(001) B27 titanium monosilicide surface, film thickness 7.4 Å / DFT-PBE (remark: doubtful: it includes the strain energy of another functional's geometry) / specific surface energy 2.41 J/m^2
(001) KSbSe₂ surface in P2/c, film thickness 18.8 Å / PET-OMat-S+D3(BJ) (machine-learned potential) / specific surface energy 0.29 J/m^2
(110) RhVHf₂ surface in P4/mmm, film thickness 6.8 Å / CHGNet 0.3.0 (machine-learned potential) / specific surface energy 1.25 J/m^2
(112̄0) Cd₅S₃SeTe surface in R3m, film thickness 8.5 Å / PET-OMat-S (machine-learned potential) / specific surface energy 0.24 J/m^2
(001) CrB-type vanadium monoboride surface in Cmcm, film thickness 8.9 Å / DFT-PBE / specific surface energy 3.86 J/m^2
(100) indium bismuthide surface in P4/nmm, film thickness 14.7 Å / PET-OMAD-S (machine-learned potential) / specific surface energy 0.45 J/m^2
(0001) β-germanium(IV) nitride surface, film thickness 6.2 Å / DFT (LDA) (remark: doubtful: it includes the strain energy of another functional's geometry) / specific surface energy 2.25 J/m^2
(101̄0) Ta₂HfC₃ surface in P3̄m1, film thickness 8.3 Å / DFT-PBE / specific surface energy 3.63 J/m^2
(110) CdAuSb surface in F4̄3m, film thickness 7.1 Å / DFT (LDA) / specific surface energy 0.86 J/m^2
TiVO4 in Cmmm, (010) surface, 9.8 Å film / DFT-PBEsol / specific surface energy 0.53 J/m^2
In3AsSb2 in Imm2, (010) surface, 20.3 Å film / revTPSS (remark: doubtful: it includes the strain energy of another functional's geometry) / specific surface energy 0.38 J/m^2
(112̄0) Al₂InScN₄ surface in P3m1, film thickness 5.0 Å / DFT-r2SCAN (remark: doubtful: it includes the strain energy of another functional's geometry) / specific surface energy 1.75 J/m^2
(101̄0) hexagonal SnPt surface, film thickness 7.1 Å / PET-OMat-S (machine-learned potential) / specific surface energy 0.78 J/m^2
In5P3As2 in R3m, (11-20) surface, 4.2 Å film / PET-OMat-S (machine-learned potential) / specific surface energy 0.42 J/m^2
orthorhombic tridymite (silicon dioxide) in C222₁, (110) facet, film thickness 13.2 Å / DFT-r2SCAN (remark: doubtful: it includes the strain energy of another functional's geometry) / specific surface energy 1.96 J/m^2; vs expt.: SiO2 (amorphous, fused silica): mean surface energy 0.3 J/m² (approximate, solid-vapour)
NiAs-type SnCu in P63/mmc, (10-10) surface, 7.1 Å film / MACE-MPA-0 (machine-learned potential) / specific surface energy 0.62 J/m^2
(110) zircon-type ZrSiO₄ surface, film thickness 7.0 Å / DFT-PBEsol / specific surface energy 1.28 J/m^2
(100) rutile germania surface, film thickness 4.5 Å / rigid-ion Morse (force field) / specific surface energy 2.05 J/m^2
(001) indium(I) chloride surface in Cmcm, film thickness 13.4 Å / DFT-PBE (remark: doubtful: it includes the strain energy of another functional's geometry) / specific surface energy 0.10 J/m^2
(110) CsCl-type cesium bromide surface in Pm3̄m, film thickness 9.0 Å / SCAN (remark: doubtful: it includes the strain energy of another functional's geometry) / specific surface energy 0.17 J/m^2
(101) Pb₂Rh surface in I4/mcm, film thickness 11.0 Å / WC (remark: doubtful: it includes the strain energy of another functional's geometry) / specific surface energy 0.74 J/m^2
(100) YFeAsS surface in P4/nmm, film thickness 4.4 Å / SevenNet-l3i5 (machine-learned potential) / specific surface energy 0.03 J/m^2
(110) body-centered cubic molybdenum surface, film thickness 8.9 Å / PET-OMAD-S (machine-learned potential) / specific surface energy 2.98 J/m^2; vs expt.: Mo (Im-3m): mean surface energy 1.96 J/m² (solid at melting point)
(100) Pt₂GeSi surface in Pmn2₁, film thickness 5.4 Å / DFT-PBE (remark: doubtful: it includes the strain energy of another functional's geometry) / specific surface energy 1.26 J/m^2
LiBaGaP2 in I-4m2, (100) surface, 6.0 Å film / DFT-PBE (remark: doubtful: it includes the strain energy of another functional's geometry) / specific surface energy 0.95 J/m^2
(112̄0) ZnLi₂Si₃ surface in P3m1, film thickness 8.1 Å / DFT-PBEsol (remark: doubtful: it includes the strain energy of another functional's geometry) / specific surface energy 1.01 J/m^2
(112̄0) TiSiC₂ surface in R3m, film thickness 8.0 Å / DFT-PBE / specific surface energy 1.91 J/m^2
(010) tantala surface in Pmmn, film thickness 6.5 Å / MACE-MPA-0 (machine-learned potential) / specific surface energy 0.70 J/m^2
(101̄0) hexagonal zinc sulphide surface, film thickness 16.7 Å / PET-OMAD-S (machine-learned potential) / specific surface energy 0.46 J/m^2
rock-salt HfN in Fm-3m, (001) surface, 11.3 Å film / DFT-PBEsol / specific surface energy 1.71 J/m^2
orthorhombic PtSi in Pnma, (001) surface, 9.0 Å film / PET-OMat-S (machine-learned potential) / specific surface energy 1.37 J/m^2
(112̄0) NbHfCN surface in P6̄m2, film thickness 3.7 Å / MACE-MPA-0 (machine-learned potential) / specific surface energy 1.85 J/m^2